First-principles data

[RPBE on r²SCAN geometries] niobium disilicide (NbSi2) (P6222, hexagonal), Co_Nb (remark: not checked against measurements): Co impurity formation energy, referenced to bulk Co and bulk Nb = 2.03 eV
[DFT (r2SCAN)] amorphous In-Ga-Zn oxide (In:Ga:Zn = 10:1:1), O atom (bonded to 4 In; 3.43 Å from the defect) at an O vacancy (charge +2; the missing O was bonded to 2 In and 1 Zn; nearest metals Zn at 1.9 Å, In at 2.2 Å, In at 2.3 Å, In at 3.2 Å and In at 3.5 Å) (remark: not checked against measurements; a learned potential made the glass; without the cell's charged background, about 0.2 eV higher per unit of positive charge; with the core hole its sign may differ): O 1s binding energy shift in the initial-state approximation, relative to the O mean in the pristine film = 0.15 eV, ΔE_B(O 1s, initial state) with respect to the same site in the defect-free cell = -0.03 eV
[optB88-vdW//rev-vdW-DF2] AlH2(CH3)(ads) on NiAl(100) with Al termination (remark: the same calculation in rev-vdW-DF2 missed its lab check): E_ad (negative = bound) = -2.73 eV, formation energy relative to Al(s), CH4(g) and H2(g) = -1.33 eV
[DFT-PBEsol] SiO2 (amorphous, surface OH: 4.1 nm⁻²), band of the symmetric C-H stretch of CH3 bonded to O (3 modes per cell) at the reacting site after the step O-H* + Si(nPr)(OMe)3 → O-Si(OMe)3* + C3H8, 1.5 nm² surface cell (remark: not checked against measurements; one small patch, and a learned potential made the glass; the product may have lower forms; rough, from few k-points): IR intensity per cell summed over both in-plane directions = 130 km/mol